## monoclinic NiP2 (C2/c), electrons
r²SCAN with spin–orbit coupling results
remark: The undoped crystal's own electrons and holes change the coefficient by 10 μV/K or more up to 10¹⁸ per cm³ at 600 K and up to 10¹⁹ at 900 K, and the second set's often at heavier doping and lower temperature too. Those values hang on the gap, and on giving electrons and holes the same relaxation time. r2SCAN usually makes a gap too narrow
highest power factor over relaxation time (300 K): 16 ×10¹⁰ W/(m K² s)
highest power factor over relaxation time (600 K): 49 ×10¹⁰ W/(m K² s)
highest power factor over relaxation time (900 K): 89 ×10¹⁰ W/(m K² s)

## Ag3AsO4 (C2/c), mobile electrons
HSE06 with spin–orbit coupling results
highest power factor over relaxation time (300 K): 3.0 ×10¹⁰ W/(m K² s)
highest power factor over relaxation time (600 K): 8.4 ×10¹⁰ W/(m K² s)
highest power factor over relaxation time (900 K): 15 ×10¹⁰ W/(m K² s)